{"formula": "tetragonal Mg1 Ni1 O2", "sg": "I4₁/amd", "xc": "r²SCAN+U", "remark": "without scattering by spins", "a-axis lattice thermal conductivity κ_lat at 300 K (r2SCAN+U, phonon BTE) [W/(m·K)]": 37.86, "κ_lat,b (300 K, BTE, r²SCAN+U) [W/(m·K)]": 37.86, "c-axis lattice thermal conductivity at 300 K from the Boltzmann transport equation with r2SCAN+U [W/(m·K)]": 35.87, "largest principal value of the r2SCAN+U BTE lattice thermal conductivity tensor at 300 K [W/(m·K)]": 37.86, "average lattice thermal conductivity of the isotopically pure crystal at 300 K (BTE, r2SCAN+U) [W/(m·K)]": 38.25}
{"formula": "orthorhombic Hf1 O3 V1", "sg": "Cmcm", "xc": "r²SCAN+U", "remark": "without scattering by spins", "a-axis lattice thermal conductivity κ_lat at 300 K (r2SCAN+U, phonon BTE) [W/(m·K)]": 26.66, "κ_lat,b (300 K, BTE, r²SCAN+U) [W/(m·K)]": 11.65, "c-axis lattice thermal conductivity at 300 K from the Boltzmann transport equation with r2SCAN+U [W/(m·K)]": 21.32, "largest principal value of the r2SCAN+U BTE lattice thermal conductivity tensor at 300 K [W/(m·K)]": 26.66, "average lattice thermal conductivity of the isotopically pure crystal at 300 K (BTE, r2SCAN+U) [W/(m·K)]": 19.98}
{"formula": "orthorhombic Cu2 O3 Sr1", "sg": "Cmmm", "xc": "r²SCAN+U", "remark": "without scattering by spins", "a-axis lattice thermal conductivity κ_lat at 300 K (r2SCAN+U, phonon BTE) [W/(m·K)]": 12.70, "κ_lat,b (300 K, BTE, r²SCAN+U) [W/(m·K)]": 8.61, "c-axis lattice thermal conductivity at 300 K from the Boltzmann transport equation with r2SCAN+U [W/(m·K)]": 4.62, "largest principal value of the r2SCAN+U BTE lattice thermal conductivity tensor at 300 K [W/(m·K)]": 12.70, "average lattice thermal conductivity of the isotopically pure crystal at 300 K (BTE, r2SCAN+U) [W/(m·K)]": 8.71}
{"formula": "GeVO4", "sg": "I41md", "xc": "r²SCAN+U", "remark": "without scattering by spins", "a-axis lattice thermal conductivity κ_lat at 300 K (r2SCAN+U, phonon BTE) [W/(m·K)]": 17.19, "κ_lat,b (300 K, BTE, r²SCAN+U) [W/(m·K)]": 17.19, "c-axis lattice thermal conductivity at 300 K from the Boltzmann transport equation with r2SCAN+U [W/(m·K)]": 22.06, "largest principal value of the r2SCAN+U BTE lattice thermal conductivity tensor at 300 K [W/(m·K)]": 22.06, "average lattice thermal conductivity of the isotopically pure crystal at 300 K (BTE, r2SCAN+U) [W/(m·K)]": 19.06}
{"formula": "rhombohedral Cu2 O3", "sg": "R3̄c", "xc": "r²SCAN+U", "remark": "without scattering by spins", "a-axis lattice thermal conductivity κ_lat at 300 K (r2SCAN+U, phonon BTE) [W/(m·K)]": 30.66, "κ_lat,b (300 K, BTE, r²SCAN+U) [W/(m·K)]": 30.66, "c-axis lattice thermal conductivity at 300 K from the Boltzmann transport equation with r2SCAN+U [W/(m·K)]": 35.28, "largest principal value of the r2SCAN+U BTE lattice thermal conductivity tensor at 300 K [W/(m·K)]": 35.28, "average lattice thermal conductivity of the isotopically pure crystal at 300 K (BTE, r2SCAN+U) [W/(m·K)]": 32.75}